DFT results

compound; symmetry; functional; remark; net spin moment [Bohr magnetons per atom]
La2I3Br3; P-6; r²SCAN+rVV10; -; 0.00
InNi2Y3; No. 38; r2SCAN meta-GGA; -; 0.00
C3Hg2Ta4; No. 164; r2SCAN meta-GGA; -; 0.00
BrCa4ClSb2; No. 119; r2SCAN meta-GGA; -; 0.00
Y2Tc; I4/mcm; GGA-PBE; -; 0.00
Hf2N2S; No. 164; r²SCAN+rVV10; -; 0.00
GeNi6SiSn2; No. 25; GGA-PBEsol; -; 0.00
BeCd3; No. 194; r2SCAN meta-GGA; -; 0.00
La3Pt3In3H2; P-62m; r2SCAN meta-GGA; -; 0.00
La2ScMgSb2; P-4m2; r²SCAN+rVV10; -; 0.03
LaRhPb; P-62m; GGA-PBE; -; 0.00
As5GeReW3; No. 8; GGA-PBEsol; -; 0.00
rubidium hexafluorotitanate(IV) (Rb2TiF6); No. 164; r²SCAN+rVV10; -; 0.00
CdSmSn; No. 139; r2SCAN meta-GGA; 4f moments left out; 0.00
Al3CuRu2; No. 123; DFT-LDA; -; 0.00
PtSbSn; No. 198; GGA-PBEsol; -; 0.00
NdScTe3; No. 161; r2SCAN meta-GGA; 4f moments left out; 0.00
BrClN2U2; No. 99; r2SCAN meta-GGA; the magnetic order is undecided; 0.67
CuTaTe2; No. 11; r²SCAN+rVV10; -; 0.00
BaIr2P2; No. 139; GGA-PBE; -; 0.00
Yb3Ag2Te4; F-43m; r²SCAN+rVV10; -; 0.00
potassium tin trichloride (KSnCl3); No. 62; r²SCAN+rVV10; -; 0.00
K2SiO3; Cmcm; r2SCAN meta-GGA; -; 0.00
TiMoB4; Immm; r2SCAN meta-GGA; -; 0.00